Simulation summary

3C-SiC (F-43m), Br on C's site, charge +3, no free-carrier scattering, 1e20 defects/cm³ by PBEsol (partly with r²SCAN force constants) + T-matrix and Boltzmann transport (remark: the same calculation in r2SCAN missed its lab check on dopants that give free carriers; from a small supercell, whose images affect the defect strongly) -> mean phonon-defect scattering rate from the mass change alone (2 THz) 0.53 ns⁻¹, mean phonon-defect scattering rate from the mass change alone (3 THz) 3.7 ns⁻¹, mean phonon-defect scattering rate from the mass change alone (4 THz) 21 ns⁻¹, mean phonon-defect scattering rate from the mass change alone (6 THz) 260 ns⁻¹, mean phonon-defect scattering rate from the mass change alone (8 THz) 89 ns⁻¹, mean phonon-defect scattering rate from the mass change alone (12 THz) 71 ns⁻¹
MnCl2 (bulk) (R-3m), etch reaction MnCl2(s) + 2 CH4(g) → Mn(CH3)2(g) + 2 HCl(g) by HSE06-D3(BJ)//r²SCAN+rVV10 (remark: only r2SCAN+rVV10 has a lab check's verdict) -> overall reaction energy per atom removed 6.73 eV
gas-phase dissociative ionization e⁻ + C6H5F → C6H4F⁺ (SMILES Fc1[c]cccc1) + H + 2 e⁻, parent molecule: fluorobenzene by r²SCAN-D4//ωB97X-D3(BJ) -> thermochemical threshold energy at 0 K 13.67 eV
beta-trisilicon tetranitride, Ge incorporated on the N sublattice (GeN), 3-fold Si-coordinated N site, mean distance 1.73 Å, total magnetic moment 1 μB for q = 0 and 0 μB for q = -1, metastable configuration for q = -1 by HSE06 + one-dimensional multiphonon theory (remark: one charge is never the lowest (negative U); depends on where the coupling is taken; such values missed their lab check badly, and real capture can be far faster) -> direct multiphonon capture cross-section at 300 K (electron capture at charge 0) 7e-19 cm², direct multiphonon capture cross-section at 150 K (electron capture at charge 0) 7.9e-19 cm², direct multiphonon capture cross-section at 450 K (electron capture at charge 0) 8.4e-19 cm², direct multiphonon capture coefficient at 300 K (electron capture at charge 0) 9.7e-12 cm³/s, activation energy of the capture cross-section near 300 K (electron capture at charge 0) 0.00 eV
amorphous In-Ga oxide (In:Ga = 3:1), In atom (bonded to 6 O at 2.10 to 2.60 Å), defect-free, quenched sample 2 by LAK on r²SCAN geometries (remark: such values missed their lab check, which had only other elements; a learned potential made the glass) -> quadrupole coupling C_Q of ¹¹⁵In 226 MHz
InGaZnO4 (amorphous, low density, 4.75 g/cm³), In atom (bonded to 5 O; 2.29 Å from the defect) at an O vacancy (charge +2; the missing O was bonded to 1 In, 1 Ga and 1 Zn; nearest metals Zn at 1.7 Å, In at 2.3 Å, Ga at 2.3 Å, Ga at 3.3 Å and Zn at 3.5 Å) by LAK on r²SCAN geometries (remark: such values missed their lab check, which had only other elements; a learned potential made the glass) -> quadrupole coupling C_Q of ¹¹⁵In 290 MHz
amorphous SiO2 with 4.1 OH per nm², reaction O-H* + SiMe2(nBu)(NMe2) → O-SiMe2(nBu)* + HNMe2 (SiMe2(nBu)(NMe2) = butyl(dimethylamino)dimethylsilane), 1.45 nm² cell, gas at 10 Pa by transition-state theory on r²SCAN+rVV10 (remark: this method missed its lab check on sticking probabilities; one patch of a glass that a learned potential made; the slab has a lower form; with estimated vibrations) -> log10 of the net rate per site in s⁻¹, ignoring competing reactions (150 °C) 2.4, log10 of the net rate per site in s⁻¹, ignoring competing reactions (250 °C) 1.2, log10 of the net rate per site in s⁻¹, ignoring competing reactions (350 °C) 0.4, log10 of the net rate per site in s⁻¹, ignoring competing reactions (450 °C) -0.1
amorphous In2O3, In atom (bonded to 5 O; to 6 O without the defect; 2.59 Å from the defect) at an O vacancy (charge +2; the missing O was bonded to 4 In; nearest metals In at 2.5 Å, In at 2.6 Å, In at 2.6 Å, In at 2.8 Å and In at 3.3 Å) by LAK on r²SCAN geometries (remark: such values missed their lab check, which had only other elements; a learned potential made the glass) -> quadrupole coupling C_Q of ¹¹⁵In 296 MHz
aqueous-phase Si–N bond breaking by HCl in silicon nitride modeled by the Si(NH2)2(OH)-NHSiH3 cluster, reactants plus 3 explicit H2O, preformed etchant complex conc. 1 M, associative mechanism by B3LYP-D4/C-PCM (remark: this method missed its lab check; probably overstates the barrier, as another protonated group would leave first; ωB97M-V's Si-N barriers are far below those from measured etch rates) -> Gibbs energy rise at 25 °C (between the two points that set ωB97M-V's barrier) 107.9 kJ/mol
SiGe (F-43m, no. 216), primary Ge recoil, PKA coordinated by 4 Si, 144-atom supercell, 0 K, recoil direction [-0.2 -1 -0.57], 29° from the direction to a bonded neighbor, impact parameter 1.2 Å with the Si atom 2.1 Å ahead by r²SCAN molecular dynamics -> greatest kinetic energy of any other atom (after a recoil of 20.6 eV) 6.0 eV, greatest kinetic energy of any other atom (after a recoil of 22.6 eV) 6.5 eV, greatest kinetic energy of any other atom (after a recoil of 24.8 eV) 7.1 eV
corundum (aluminium oxide), Rh interstitial defect (Rh_i), N↑ − N↓ equivalent to 0 μB at q = +3 and 1 μB at q = +2, higher-lying local minimum at q = +2 by r2SCAN (remark: such energies were too low in their lab check) -> vertical emission energy if radiative (electron capture at charge +3) 2.65 eV, vertical photoionization energy (electron release from charge +2) 5.65 eV, vertical emission energy if radiative (hole capture at charge +2) 1.50 eV, vertical photoionization energy (hole release from charge +3) 4.51 eV
bare Cu(111) surface, reaction [I]* + Hf(NMe2)4 → NMe2* + [I]Hf(NMe2)3 (Hf(NMe2)4 = tetrakis(dimethylamido)hafnium) at a full inhibitor layer of iodoethane (bound by EtI → C2H5* + I*; 2.7 per nm²), in-plane cell area 1.48 nm², pressure of the gas 10 Pa by transition-state theory on optB88-vdW//r²SCAN+rVV10 (remark: not checked against measurements; from a constrained structure, not a true saddle; with estimated vibrations) -> log10 of the net rate per site in s⁻¹, ignoring competing reactions (150 °C) -13.9, log10 of the net rate per site in s⁻¹, ignoring competing reactions (250 °C) -12.3, log10 of the net rate per site in s⁻¹, ignoring competing reactions (350 °C) -11.1
the aqueous cleavage of the Si-O bond of Si(CH3)3-OSi(CH3)2(OSi(CH3)3) by OH⁻, 3 further explicit waters, etchant at 1 mol/L, associative path by LC-ωPBE-D3(BJ)/SMD//B3LYP-D4 (remark: this method missed its lab check; the change with temperature is unreliable) -> log10 of the Eyring rate per bond in s⁻¹ (80 °C, 1 mol/L of etchant) -3.2
Ag grown pseudomorphically on clean TiN(111) with Ti termination by rev-vdW-DF2 (remark: the same calculation in r2SCAN+rVV10 missed its lab check on wetting; the slab's magnetism may be an artefact) -> energy per atom to add monolayer 1 from the unstrained bulk metal (negative if it wets) -0.61 eV, energy per atom to add monolayer 2 from the unstrained bulk metal -0.03 eV, energy per atom to add monolayer 3 from the unstrained bulk metal 0.05 eV, change in surface energy from the first monolayer, against the bulk metal -1.27 J/m², binding energy per atom of the first monolayer against free atoms (positive if bound) 3.38 eV
gallium-doped wurtzite Al0.67Sc0.33N (33.3% of cation sites), zero stress, single Sc16Al16Ga16N48 SQS, lowest-energy unconstrained switching path found, 48 f.u. reversed by r2SCAN (remark: not checked against measurements) -> switching barrier 70.4 meV per formula unit
V_O in amorphous In-Ga-Zn-O (In:Ga:Zn = 2:1:1 at. ratio), sample #4 (171 atoms), Fermi level at the CBM, relative to ½O2 by HSE06 (remark: a learned potential made the glass; not checked against measurements; corrected for the glass's own relaxation) -> formation energy at the most stable site (charge +2) 1.77 eV
slab model of the monoclinic ZrO2 (-111) surface (P21/c, free-standing, 2 cation layers), with 4 adsorbed H2O per face in a 44 Å² surface unit cell by r²SCAN+rVV10 (remark: not checked against measurements) -> mean bond length in cation layer 1 (counted from the surface, mean of both faces) 2.150 Å
reactant complex of the gas-phase abstraction Mo(PhEt)2 + OH → Mo(cyclo[C(CHCH3)CHCHCHCHCH])(PhEt) + H2O, doublet; PhEt: ethylbenzene by r²SCAN-D4//ωB97X-D3(BJ) (remark: not checked against measurements) -> enthalpy at 298 K relative to the separated reactants -110.0 kJ/mol
the gas-phase dissociation MoCl3(OiPr)⁻ → MoCl2(OiPr) + Cl⁻ by ωB97M-V//ωB97X-D3(BJ) (remark: not checked against measurements) -> dissociation energy at 0 K 2.22 eV
t-phase ZrO2 (P42/nmc) with 3.12% Mg (cation-site basis) and 1.56% compensating O vacancies (O-site basis), Zr31MgO63 SQS supercell, one configuration, matched to the polar phase's (111) plane at +2% biaxial strain, own lowest-energy orientation by r²SCAN+rVV10 (remark: the tetragonal cell is distorted, and is tetragonal only on average) -> effective coordination number of Mg 4.6, mean bond length of Mg 2.045 Å, effective coordination number of Zr 6.4, mean bond length of Zr 2.147 Å, effective coordination number of O 3.3, mean bond length of O 2.145 Å
amorphous In-Ga-Zn oxide (In:Ga:Zn = 2:2:1), O atom (bonded to 2 In and 2 Ga at 1.86 to 2.31 Å), defect-free, quenched sample 3 by HSE06 on r²SCAN geometries (remark: such values missed their lab check; a learned potential made the glass) -> quadrupole coupling C_Q of ¹⁷O 3.19 MHz
gas-phase reaction HfCl3(NEtMe) → HfCl3(NHMe) + C2H4 by transition-state theory on PBE0-D3(BJ) (remark: not checked against measurements) -> log10 of the high-pressure rate constant in s⁻¹ (200 °C) -22.1, log10 of the high-pressure rate constant in s⁻¹ (300 °C) -15.9, log10 of the high-pressure rate constant in s⁻¹ (400 °C) -11.6
gaseous MoO2Cl(py), name: chlorodioxo(pyridine)molybdenum by ωB97M-V//ωB97X-D3(BJ) (remark: not checked against measurements) -> adiabatic ionization energy 7.02 eV
oxygen interstitial defect in amorphous In-Ga-Zn oxide of metal composition In:Ga:Zn = 2:3:1, at a site where it rests at charge 0 as a peroxide ion, with O bonded to Ga at 2.11 Å, In at 2.20 Å, In at 2.54 Å, and O bonded to Ga at 2.16 Å, In at 2.17 Å, In at 2.48 Å by HSE06 (relaxed in HSE06) (remark: a learned potential made the glass; not checked against measurements, and a related check on crystals missed; one site in one model; includes a lasting rearrangement of the glass; a lower form of another sort isn't counted) -> transition level below conduction band (0/-1) 0.79 eV, transition level below conduction band (-1/-2) 1.75 eV, transition level above valence band (0/-1) 2.11 eV, transition level above valence band (-1/-2) 1.15 eV
InZr3 (Pm-3m, no. 221) by r²SCAN + Boltzmann transport with electron-phonon scattering (remark: this method missed its lab check on Hall coefficients for a constant mean free path) -> ordinary weak-field Hall coefficient at 295 K (negative if electron-like) 2.67 ×10⁻¹⁰ m³/C, phonon-limited Hall mobility at 295 K 7.9 cm²/(V s)
elementary step Al(CH3)2Cl2* + Ir(CO)3* → Ir(CH3)(CO)3* + Al(CH3)Cl2* on Al/Ir-terminated IrAl(110) by RPBE//rev-vdW-DF2 (remark: this method puts whole depositions too far uphill) -> reaction energy (each species adsorbed separately) -0.84 eV
aqueous-phase deprotonation [Ni(H2O)6]³⁺ → [Ni(OH)(H2O)5]²⁺ + H⁺ by LC-ωPBE-D3(BJ)/SMD//B3LYP-D4 with no outer waters and a literature proton hydration energy (remark: the same calculation in ωB97M-V/SMD missed its lab check; the method's mean absolute error on like measurements is 4.1 log units; a ligand is largely a radical, so the oxidation state is only formal) -> pKa at 25 °C -16.0
the gas-phase dissociative electron attachment e⁻ + Zr(SH)4 → Zr(SH)3⁻ (rearranged) + SH by ωB97M-V//ωB97X-D3(BJ) (remark: not checked against measurements) -> thermochemical threshold energy at 0 K 0.47 eV
an adlayer of CH on Mo/N-terminated β-Mo2N(001), 1.08 nm² cell by rev-vdW-DF2 (remark: the surface itself rearranges) -> work function (6.5 per nm²) 3.89 eV, mean Bader charge per adsorbate (6.5 per nm²) -0.94 e, work function (7.4 per nm²) 3.91 eV, mean Bader charge per adsorbate (7.4 per nm²) -0.81 e, work function (11.1 per nm²) 4.02 eV, mean Bader charge per adsorbate (11.1 per nm²) -0.54 e
gaseous Pb(OMe)2 by PBE0-D3(BJ) -> dipole moment 2.77 D, HOMO energy -7.12 eV, calculated HOMO-LUMO gap 5.06 eV, zero-point energy 214.5 kJ/mol, standard entropy at 298 K 387 J/(mol K), harmonic wavenumber of the strongest infrared band 1101 cm-1
amorphous oxide with a metal composition of In:Ga:Zn = 5:1:3, O atom (bonded to 1 In and 2 Ga; 3.49 Å from the defect) at an O vacancy holding two H (charge +2; as one H on metal and a hydroxyl; the missing O was bonded to 3 In and 1 Ga; nearest metals Ga at 1.8 Å, In at 2.3 Å, In at 2.3 Å, In at 2.3 Å and In at 3.5 Å) by r2SCAN (remark: not checked against measurements; a learned potential made the glass; without the cell's charged background, about 0.2 eV higher per unit of positive charge; with the core hole its sign may differ) -> initial-state O 1s binding-energy shift (relative to its element's mean in the defect-free film) -0.02 eV, initial-state O 1s binding-energy shift (relative to the same atom without the defect) -0.02 eV
LuAl2 (Fd-3m, no. 227), Lu-on-Al antisite (LuAl) by r²SCAN + dilute-defect thermodynamics (remark: not checked against measurements) -> effective formation energy at low temperature (stoichiometric crystal) 1.76 eV